At the r2SCAN+rVV10 level, a surface W atom (bonded to 10 W, and to 2 F of the adsorbate; 0.1 Å above the adsorbate-free surface's top heavy atom) beside reacted ClF3 (split into Cl (on W) and 3 × F (on W)) on bare W(110) surface (coverage = 0.88/nm2) (remark: other products may be lower) shows a d_min(W–W) of 2.63 Å, a max. W-W bond distance of 3.27 Å, a shortest surface–adsorbate W–F distance of 2.11 Å and a d_max(W–F) to the adsorbate of 2.56 Å.